Computed values

Calculations on a Ga atom (bonded to 5 O; 3.70 Å from the defect) at an O vacancy (charge 0; the missing O was bonded to 2 Ga and 1 Zn; nearest metals Ga at 1.6 Å, Ga at 1.6 Å, Zn at 2.3 Å, Ga at 2.9 Å and Ga at 3.2 Å) in amorphous Ga-Zn oxide (Ga:Zn = 5:1) with r2SCAN (remark: not checked against measurements; a learned potential made the glass; with the core hole its sign may differ) yield a ΔEB(Ga 1s, initial state) with respect to the pristine-film Ga average of -0.25 eV and a Ga 1s binding energy shift in the initial-state approximation, relative to the same atom without the defect of -0.14 eV.